DFT results

BaNiCuGe in R3m was studied in r2SCAN meta-GGA, where its formation energy equals -0.30 eV per atom.